Q: What does r2SCAN+rVV10 give for a-SiBON (38.4 at.% Si, 3.8 at.% B, 8.7 at.% O and 49.2 at.% N) (remark: a learned potential made the glass)?
A: The longitudinal speed of sound is 9.61 km/s and the transverse speed of sound is 5.58 km/s.

Task: estimate the r2SCAN+rVV10 result for amorphous Si67B28P5 oxide (remark: a learned potential made the glass).
Answer: longitudinal speed of sound 5.11 km/s and transverse speed of sound 3.03 km/s

Q: What does r2SCAN+rVV10 give for a-SiBZrON (19.1 at.% Si, 9.3 at.% B, 9 at.% Zr, 47.6 at.% O and 15 at.% N) (remark: a learned potential made the glass)?
A: The longitudinal speed of sound is 6.13 km/s and the transverse speed of sound is 3.48 km/s.

Q: What does r2SCAN+rVV10 give for a-AlSiBON (33.7 at.% Al, 5.1 at.% Si, 3.4 at.% B, 42.3 at.% O and 15.6 at.% N) (remark: a learned potential made the glass)?
A: The longitudinal speed of sound is 8.31 km/s and the transverse speed of sound is 4.59 km/s.

Task: estimate the r2SCAN+rVV10 result for amorphous silicon aluminum boron magnesium oxide (Al/(Si+Al+B+Mg) = 0.31, B/(Si+Al+B+Mg) = 0.16, Mg/(Si+Al+B+Mg) = 0.11) (remark: a learned potential made the glass).
Answer: longitudinal speed of sound 6.22 km/s and transverse speed of sound 3.65 km/s

Q: What does r2SCAN+rVV10 give for a-SiBON (33.4 at.% Si, 7.8 at.% B, 18.8 at.% O and 39.9 at.% N) (remark: a learned potential made the glass)?
A: The longitudinal speed of sound is 8.66 km/s and the transverse speed of sound is 5.01 km/s.

Task: estimate the r2SCAN+rVV10 result for amorphous Si52B48 oxide (remark: a learned potential made the glass; the cells have voids).
Answer: longitudinal speed of sound 4.65 km/s and transverse speed of sound 2.72 km/s

Task: estimate the r2SCAN+rVV10 result for a-SiAlBZrON (20.3 at.% Si, 9.2 at.% Al, 6.9 at.% B, 1.9 at.% Zr, 48.1 at.% O and 13.6 at.% N) (remark: a learned potential made the glass).
Answer: longitudinal speed of sound 6.40 km/s and transverse speed of sound 3.75 km/s

Task: estimate the r2SCAN+rVV10 result for a-SiBON (31.8 at.% Si, 4.8 at.% B, 48.9 at.% O and 14.6 at.% N) (remark: a learned potential made the glass).
Answer: longitudinal speed of sound 6.47 km/s and transverse speed of sound 3.83 km/s

Q: What does r2SCAN+rVV10 give for a-B-Al-O (cation ratio B:Al = 60:40) (remark: a learned potential made the glass)?
A: The longitudinal speed of sound is 5.84 km/s and the transverse speed of sound is 3.31 km/s.

Q: What does r2SCAN+rVV10 give for amorphous Si76B24 oxynitride with 62% N (remark: a learned potential made the glass)?
A: The longitudinal speed of sound is 8.30 km/s and the transverse speed of sound is 4.86 km/s.

Q: What does r2SCAN+rVV10 give for amorphous silicon boron lithium oxide (B/(Si+B+Li) = 0.25, Li/(Si+B+Li) = 0.09) (remark: a learned potential made the glass; the cells have voids)?
A: The longitudinal speed of sound is 5.27 km/s and the transverse speed of sound is 3.16 km/s.

Task: estimate the r2SCAN+rVV10 result for amorphous silicon boron oxide (B/(Si+B) = 0.37) (remark: a learned potential made the glass).
Answer: longitudinal speed of sound 4.98 km/s and transverse speed of sound 2.85 km/s

Q: What does r2SCAN+rVV10 give for a-SiAlBON (28.2 at.% Si, 5.1 at.% Al, 2.9 at.% B, 54.9 at.% O and 8.9 at.% N) (remark: a learned potential made the glass)?
A: The longitudinal speed of sound is 6.48 km/s and the transverse speed of sound is 3.83 km/s.

Task: estimate the r2SCAN+rVV10 result for amorphous Si70B30 oxynitride with 43% N (remark: a learned potential made the glass).
Answer: longitudinal speed of sound 7.75 km/s and transverse speed of sound 4.48 km/s

Task: estimate the r2SCAN+rVV10 result for amorphous Si76B24 oxynitride with 12% N (remark: a learned potential made the glass; the cells have voids).
Answer: longitudinal speed of sound 6.06 km/s and transverse speed of sound 3.57 km/s

Task: estimate the r2SCAN+rVV10 result for amorphous niobium tungsten silicon oxide (W/(Nb+W+Si) = 0.24, Si/(Nb+W+Si) = 0.09) (remark: a learned potential made the glass; the cells have voids).
Answer: longitudinal speed of sound 3.61 km/s and transverse speed of sound 2.09 km/s

Q: What does r2SCAN+rVV10 give for amorphous silicon boron phosphorus oxide (B/(Si+B+P) = 0.39, P/(Si+B+P) = 0.1) (remark: a learned potential made the glass)?
A: The longitudinal speed of sound is 4.93 km/s and the transverse speed of sound is 2.91 km/s.

Q: What does r2SCAN+rVV10 give for amorphous silicon aluminum boron calcium oxide (Al/(Si+Al+B+Ca) = 0.17, B/(Si+Al+B+Ca) = 0.17, Ca/(Si+Al+B+Ca) = 0.17) (remark: a learned potential made the glass)?
A: The longitudinal speed of sound is 5.66 km/s and the transverse speed of sound is 3.25 km/s.

Q: What does r2SCAN+rVV10 give for a-SiBON (24.6 at.% Si, 16.4 at.% B, 29.5 at.% O and 29.5 at.% N) (remark: a learned potential made the glass)?
A: The longitudinal speed of sound is 7.77 km/s and the transverse speed of sound is 4.46 km/s.

Q: What does r2SCAN+rVV10 give for a-SiCaBON (25.4 at.% Si, 7.5 at.% Ca, 4.5 at.% B, 57.6 at.% O and 5 at.% N) (remark: a learned potential made the glass)?
A: The longitudinal speed of sound is 5.69 km/s and the transverse speed of sound is 3.33 km/s.

Q: What does r2SCAN+rVV10 give for a-BSiON (28.7 at.% B, 14.2 at.% Si, 28.6 at.% O and 28.6 at.% N) (remark: a learned potential made the glass)?
A: The longitudinal speed of sound is 7.19 km/s and the transverse speed of sound is 4.09 km/s.

Q: What does r2SCAN+rVV10 give for a-SiAlLaBON (22.1 at.% Si, 10.6 at.% Al, 5.7 at.% La, 2.5 at.% B, 32.5 at.% O and 26.6 at.% N) (remark: a learned potential made the glass)?
A: The longitudinal speed of sound is 7.01 km/s and the transverse speed of sound is 3.85 km/s.

Task: estimate the r2SCAN+rVV10 result for amorphous Si41Ca25B19Al15 oxynitride with 10% N (remark: a learned potential made the glass).
Answer: longitudinal speed of sound 5.81 km/s and transverse speed of sound 3.23 km/s

Task: estimate the r2SCAN+rVV10 result for amorphous silicon lithium boron oxide (Li/(Si+Li+B) = 0.3, B/(Si+Li+B) = 0.11) (remark: a learned potential made the glass).
Answer: longitudinal speed of sound 5.81 km/s and transverse speed of sound 3.46 km/s

Task: estimate the r2SCAN+rVV10 result for a-SiBON (39.4 at.% Si, 2.1 at.% B, 11.7 at.% O and 46.8 at.% N) (remark: a learned potential made the glass).
Answer: longitudinal speed of sound 9.64 km/s and transverse speed of sound 5.50 km/s

Q: What does r2SCAN+rVV10 give for a-SiBON (36.2 at.% Si, 6.4 at.% B, 8.6 at.% O and 48.8 at.% N) (remark: a learned potential made the glass)?
A: The longitudinal speed of sound is 9.54 km/s and the transverse speed of sound is 5.54 km/s.

Task: estimate the r2SCAN+rVV10 result for amorphous aluminum boron germanium titanium oxide (B/(Al+B+Ge+Ti) = 0.22, Ge/(Al+B+Ge+Ti) = 0.16, Ti/(Al+B+Ge+Ti) = 0.05) (remark: a learned potential made the glass).
Answer: longitudinal speed of sound 6.70 km/s and transverse speed of sound 3.75 km/s

Q: What does r2SCAN+rVV10 give for a-BMgON (26.1 at.% B, 23.1 at.% Mg, 27.9 at.% O and 22.9 at.% N) (remark: a learned potential made the glass)?
A: The longitudinal speed of sound is 7.12 km/s and the transverse speed of sound is 3.83 km/s.

Task: estimate the r2SCAN+rVV10 result for amorphous silicon boron aluminum oxide (B/(Si+B+Al) = 0.21, Al/(Si+B+Al) = 0.19) (remark: a learned potential made the glass; the cells have voids).
Answer: longitudinal speed of sound 5.66 km/s and transverse speed of sound 3.36 km/s

Q: What does r2SCAN+rVV10 give for amorphous boron silicon oxide (Si/(B+Si) = 0.49) (remark: a learned potential made the glass)?
A: The longitudinal speed of sound is 4.75 km/s and the transverse speed of sound is 2.73 km/s.

Task: estimate the r2SCAN+rVV10 result for amorphous boron silicon oxide (Si/(B+Si) = 0.46) (remark: a learned potential made the glass).
Answer: longitudinal speed of sound 4.48 km/s and transverse speed of sound 2.61 km/s